Simulation summary

Task: estimate the DFT (r2SCAN) result for the Al3 Cu2 Hf2 Ni1 Sc1 (010) surface [#38] (22.3 Å film).
Answer: surface energy 2.3 J/m2

Q: What does LDA (VWN) give for the rhombohedral NdOF (0001) surface (6.5 Å film) (remark: doubtful: it includes the strain energy of another functional's geometry)?
A: The surface energy is 1.2 J/m2.

Q: What does hybrid DFT (HSE06) give for a (100) slab of ZrCoSi (zirconium cobalt silicide) [#62] (12.8 Å film) (remark: doubtful: it includes the strain energy of another functional's geometry)?
A: The surface energy is 2.4 J/m2.

Task: estimate the DFT (r2SCAN) result for the (11-20) surface of RbCaCO3F [P-6m2] (10.2 Å film).
Answer: surface energy 0.5 J/m2

Q: What does DFT (r2SCAN) give for the (010) surface of Bi2AsS2 [C2/m] (8.1 Å film)?
A: The surface energy is 0.6 J/m2.

Q: What does DFT (r2SCAN) give for a (110) slab of NiTaO₄ (nickel tantalum oxide) [#109] (7.0 Å film)?
A: The surface energy is 1.1 J/m2.

Q: What does DFT (LDA) give for a (100) slab of Cu₈Se (copper selenide) [#139] (11.7 Å film) (remark: doubtful: it includes the strain energy of another functional's geometry)?
A: The surface energy is 1.9 J/m2.

Task: estimate the DFT (PBEsol) result for the intermetallic Sc₂ZnAl₃ (10-10) surface [#194] (9.2 Å film).
Answer: surface energy 1.5 J/m2